Computed values

According to harmonic transition-state theory on rev-vdW-DF2, CH$_{3}$CH$_{2}$I* decomposition to C$_{2}$H$_{5}$* and I* on the (110) face of molybdenum carrying 2.3 acetylacetonate groups per square nanometer (1.75 nm² cell, acac: acetylacetonate) (remark: this method missed its lab check on clean surfaces' barriers; the layer has a lower arrangement that the search missed; any barrier to entering the layer is left out) has a log10 of the reactive sticking coefficient at 300 °C, neglecting site blocking by the layer of -0.9.
At the harmonic transition-state theory on rev-vdW-DF2 level, the elementary step CO$_{2}$* → CO* + O* on CO-precovered Ru(10$\bar{1}$5) (8.9 CO/nm²) (lateral cell area: 1.35 nm²) (remark: this method missed its lab check on clean surfaces' barriers; the layer rearranges into a higher form than its reference, and a lower one may exist; the search may have missed a lower arrangement of the layer; any barrier to entering the layer is left out) shows a log10 of the reactive sticking coefficient at 300 °C, neglecting site blocking by the layer of -5.9.